When YUBi2 (P4/mmm) is calculated with PET-OMat-S (machine-learned potential), the elastic constant C44 is 11.68 GPa and the Poisson's ratio (Hill average) is 0.310. When TaNi4Al5 (P4/mmm) is calculated with MACE-MPA-0 (machine-learned potential), the elastic constant C44 is 120.9 GPa, the Poisson's ratio (Hill average) is 0.307, the longitudinal speed of sound in a polycrystal is 6.245 km/s, the transverse speed of sound in a polycrystal is 3.292 km/s and the elastic Debye temperature is 467.6 K. We ran PET-OMat-S (machine-learned potential) on Cs2LiCoI6 (P-3m1) and found that its elastic constant C44 is 0.97 GPa and its Poisson's ratio (Hill average) is 0.282. We ran SevenNet-l3i5 (machine-learned potential) on Ba2TaSnO6 (P4/mmm) and found that its elastic constant C44 is 69.18 GPa, its Poisson's ratio (Hill average) is 0.197, its longitudinal speed of sound in a polycrystal is 5.225 km/s, its transverse speed of sound in a polycrystal is 3.209 km/s and its elastic Debye temperature is 430.0 K. We ran r2SCAN on Zr3Ga (Pm-3m) and found that its elastic constant C44 is 75.94 GPa, its Poisson's ratio (Hill average) is 0.269, its longitudinal speed of sound in a polycrystal is 5.099 km/s, its transverse speed of sound in a polycrystal is 2.869 km/s and its elastic Debye temperature is 347.3 K. When Cs2RbVOF5 (I4mm) is calculated with PET-OMat-S (machine-learned potential), the elastic constant C44 is 10.21 GPa, the Poisson's ratio (Hill average) is 0.300, the longitudinal speed of sound in a polycrystal is 3.481 km/s, the transverse speed of sound in a polycrystal is 1.861 km/s and the elastic Debye temperature is 226.1 K. We ran SevenNet-l3i5 (machine-learned potential) on Ni5CdP (P4/mmm) and found that its elastic constant C44 is 48.53 GPa, its Poisson's ratio (Hill average) is 0.359, its longitudinal speed of sound in a polycrystal is 5.272 km/s, its transverse speed of sound in a polycrystal is 2.469 km/s and its elastic Debye temperature is 356.6 K. We ran Stillinger-Weber (force field) on ordered Cd0.2Hg0.4Zn0.4Se (R3m) (ordered, space group R3m, 12% unlike pairs) and found that its elastic constant C44 is 19.42 GPa, its highest zone-centre vibration of the computed cell is 318.2 cm⁻¹, its energy relative to the R3m order with 0% unlike pairs is -0.087 meV/atom, its Poisson's ratio (Hill average) is 0.317, its longitudinal speed of sound in a polycrystal is 3.669 km/s and its transverse speed of sound in a polycrystal is 1.900 km/s. We ran PET-OMAD-S (machine-learned potential) on BaAg2Ga3 (P6/mmm) and found that its elastic constant C44 is 30.22 GPa, its Poisson's ratio (Hill average) is 0.286, its longitudinal speed of sound in a polycrystal is 3.677 km/s, its transverse speed of sound in a polycrystal is 2.014 km/s and its elastic Debye temperature is 243.7 K. When Fe6Co2PdNi (P4mm) is calculated with EAM (force field) (remark: doubtful: it relaxed to a cell whose proportions differ from the given one's by over 8%), the elastic constant C44 is 113.3 GPa, the Poisson's ratio (Hill average) is 0.340, the longitudinal speed of sound in a polycrystal is 5.374 km/s, the transverse speed of sound in a polycrystal is 2.648 km/s and the elastic Debye temperature is 388.5 K. When CrGaB2O6 (R-3) is calculated with PET-OMat-S (machine-learned potential), the elastic constant C44 is 81.73 GPa, the Poisson's ratio (Hill average) is 0.259, the longitudinal speed of sound in a polycrystal is 8.451 km/s, the transverse speed of sound in a polycrystal is 4.818 km/s and the elastic Debye temperature is 766.6 K. When Rh5CuGa4 (P4/mmm) is calculated with PET-OMat-S (machine-learned potential), the elastic constant C44 is 74.18 GPa, the Poisson's ratio (Hill average) is 0.324, the longitudinal speed of sound in a polycrystal is 5.154 km/s, the transverse speed of sound in a polycrystal is 2.632 km/s and the elastic Debye temperature is 365.9 K. We ran EAM (force field) on Ta2Ni2Al (P4/mbm) and found that its elastic constant C44 is 99.97 GPa, its Poisson's ratio (Hill average) is 0.341, its longitudinal speed of sound in a polycrystal is 5.021 km/s, its transverse speed of sound in a polycrystal is 2.465 km/s and its elastic Debye temperature is 335.4 K. We ran PET-OMat-S (machine-learned potential) on Pb3Ag2Zn2P4 (P-3m1) and found that its elastic constant C44 is 21.88 GPa, its Poisson's ratio (Hill average) is 0.345, its longitudinal speed of sound in a polycrystal is 3.410 km/s, its transverse speed of sound in a polycrystal is 1.661 km/s and its elastic Debye temperature is 197.3 K. We ran PET-OMat-S (machine-learned potential) on Sc5PdGa4 (P4/mmm) and found that its elastic constant C44 is 61.05 GPa, its Poisson's ratio (Hill average) is 0.323, its longitudinal speed of sound in a polycrystal is 4.834 km/s, its transverse speed of sound in a polycrystal is 2.474 km/s and its elastic Debye temperature is 310.2 K. We ran SevenNet-0 (machine-learned potential) on BaNi3Si (P4/nmm) and found that its elastic constant C44 is 29.55 GPa, its Poisson's ratio (Hill average) is 0.344, its longitudinal speed of sound in a polycrystal is 4.558 km/s, its transverse speed of sound in a polycrystal is 2.220 km/s and its elastic Debye temperature is 283.5 K. We ran r2SCAN on Be3HgSe4 (P-43m) and found that its elastic constant C44 is 41.40 GPa, its Poisson's ratio (Hill average) is 0.290, its longitudinal speed of sound in a polycrystal is 4.555 km/s, its transverse speed of sound in a polycrystal is 2.477 km/s and its elastic Debye temperature is 303.1 K. When V4WC4P (R-3m) is calculated with PET-MAD-S 1.6 (machine-learned potential), the elastic constant C44 is 158.0 GPa, the Poisson's ratio (Hill average) is 0.265, the longitudinal speed of sound in a polycrystal is 7.630 km/s, the transverse speed of sound in a polycrystal is 4.312 km/s and the elastic Debye temperature is 659.2 K. When Ag2CuAl (P4/mmm) (same cell size and shape as Ni2CuAl) is calculated with EAM (force field) (remark: doubtful: it relaxed to a cell whose proportions differ from the given one's by over 8%), the elastic constant C44 is 89.57 GPa, the Poisson's ratio (Hill average) is 0.394, the longitudinal speed of sound in a polycrystal is 5.444 km/s, the transverse speed of sound in a polycrystal is 2.274 km/s and the elastic Debye temperature is 330.3 K. We ran PET-MAD-S 1.6 (machine-learned potential) on NaCu2SbS4 (I-42m) and found that its elastic constant C44 is 18.50 GPa, its Poisson's ratio (Hill average) is 0.363, its longitudinal speed of sound in a polycrystal is 4.519 km/s, its transverse speed of sound in a polycrystal is 2.095 km/s and its elastic Debye temperature is 252.1 K. We ran PET-OMat-S (machine-learned potential) on Mn3FePt4 (P4/mmm) (remark: not the ground state) and found that its elastic constant C44 is 90.19 GPa, its Poisson's ratio (Hill average) is 0.303, its longitudinal speed of sound in a polycrystal is 4.322 km/s, its transverse speed of sound in a polycrystal is 2.296 km/s and its elastic Debye temperature is 311.9 K. We ran BEEF-vdW on Ni5CuAl4 (P4/mmm) and found that its elastic constant C44 is 115.2 GPa and its Poisson's ratio (Hill average) is 0.343. When ordered In0.5Al0.5P0.5Sb0.5 (P3m1) (same cell size and shape as InGaPSb) is calculated with BEEF-vdW, the elastic constant C44 is 21.91 GPa, the Poisson's ratio (Hill average) is 0.267, the longitudinal speed of sound in a polycrystal is 4.521 km/s, the transverse speed of sound in a polycrystal is 2.547 km/s and the elastic Debye temperature is 275.8 K. We ran PET-OMat-S (machine-learned potential) on Fe7Ge (I4/mmm) and found that its elastic constant C44 is 111.8 GPa, its Poisson's ratio (Hill average) is 0.279, its longitudinal speed of sound in a polycrystal is 5.277 km/s, its transverse speed of sound in a polycrystal is 2.921 km/s and its elastic Debye temperature is 427.3 K.